Computed values

Compound & Symmetry & System & Functional & Remark & Volume per atom [Å3/atom] \\
\hline
orthorhombic NdTeF & Cmme & - & GGA-PBEsol & - & 21.4 \\
cubic ordered LiMg$_{0.5}$Cd$_{0.5}$ & Fm-3m & - & LAK & - & 19.4 \\
RuAgBi2O6 & R3 & - & GGA-PBEsol & - & 13.8 \\
rhombohedral Rh$_{3}$In$_{4}$ & R-3m & - & r²SCAN & - & 18.3 \\
NbIrCo2 & P4/mmm & -1.6% biaxial strain in the (110) plane & HSEsol & - & 12.1 \\
orthorhombic NbTa$_{2}$Ru$_{3}$ & Cmmm & - & HSE & - & 15.8 \\
HfTi5Mo2Ga4 & C2/m & +1.6% biaxial strain in the (001) plane & HSE & - & 16.4 \\
Mn2FeNi & Pmm2 & at 2 GPa & r²SCAN & - & 10.2 \\
Mg5S3Se2 & Cm & -1.2% biaxial strain in the (001) plane & r²SCAN & - & 23.8 \\
NbCu & Cmcm & - & r²SCAN & - & 14.8 \\
orthorhombic RePd$_{2}$PtO$_{6}$ & Cmmm & - & PET-OMat-S (machine-learned potential) & doubtful: it relaxed to a cell whose proportions differ from the given one's by over 8% & 11.6 \\
tetragonal EuFeCoP$_{2}$ & I-4m2 & - & MACE-MPA-0 (machine-learned potential) & - & 14.8 \\
Zr2Pt & Immm & - & PET-OMat-S (machine-learned potential) & - & 20.1 \\
orthorhombic Zr$_{4}$Nb$_{4}$AlGa$_{3}$ & Amm2 & - & PET-MAD-S 1.6 (machine-learned potential) & - & 19.3 \\
monoclinic W$_{2}$O$_{2}$Cl$_{5}$F & C2/m & - & rVV10 & - & 22.5 \\
KNa2CuO2 & I4mm & - & GGA-PBEsol & - & 16.8 \\